First-principles data

Task: estimate the r2SCAN+rVV10 result for the (11-20) face of δ-tungsten mononitride (7.2 Å thick film).
Answer: average DOS within approximately ±0.2 eV of the Fermi level 0.546 states/eV per atom

Task: estimate the PET-OMat-S (machine-learned potential) result for SiC3 (space group R3m).
Answer: cell volume per atom 8.2 Å³ per atom

Q: What does LDA give for a sheet of Sn2Pt2S3Se5 (space group Pm) (2 layers) (remark: doubtful)?
A: The conduction band minimum below the vacuum level is 5.08 eV.

Q: What does PBEsol give for the (110) face of zinc-blende ZnSe (6.0 Å thick film)?
A: The valence band maximum below the vacuum level is 5.66 eV.
As measured, it has an ionisation energy of 6.82 eV ((110) face, photothreshold).

Q: What does PBEsol give for Sb substituting for Zr in ZrSiO4 (space group Imm2) (under -1.5% of biaxial strain in the (110) plane (on the ordered crystal's own axes), 12.5% Sb)?
A: The total spin magnetic moment of the cell is 1 μ_B and the max. atomic spin moment ms is 0.190 μ_B.

Q: What does PBE give for the (11-20) face of C3Ge4Si (space group No. 156) (8.4 Å thick film)?
A: The mean nearest-neighbour (NN) spacing is 1.950 Å, the film thickness (nucleus to nucleus) is 8.830 Å and the separation of the closest pair of atoms is 1.329 Å.

Q: What does PBE give for the (110) face of CuY (space group No. 221) (9.8 Å thick film)?
A: The average DOS within approximately ±0.2 eV of the Fermi level is 0.852 states/eV per atom.

Q: What does PBEsol give for the (001) face of B27-titanium monoboride (4.5 Å thick film)?
A: The surface energy is 3.33 J/m^2.

Q: What does PBE give for a 2D sheet of Bi2Sb4Se8Te?
A: The computed band gap Eg is 0.58 eV.

Q: What does HSE06@PBE give for Mo4S5SeTe2 (space group No. 6)?
A: The computed band gap Eg is 0.78 eV.

Q: What does vdW-DF-cx give for Mo4ReS10 (space group No. 8) (remark: doubtful)?
A: The average DOS within approximately ±0.4 eV of the Fermi level is 0.286 states/eV per atom.

Q: What does WC give for Li4MnFe3As4O16 (space group Pm) (remark: not the ground state)?
A: The max. atomic spin moment ms is 4.380 μ_B.